Calculated properties

## monoclinic Al2HgZn3Ba2Ge2 in C2
BLYP results
remark: doubtful: it includes the strain energy of another functional's geometry
energy of mixing from BaZn2AlGe and BaHg2AlGe in the Imm2 structure: -14.92 meV/atom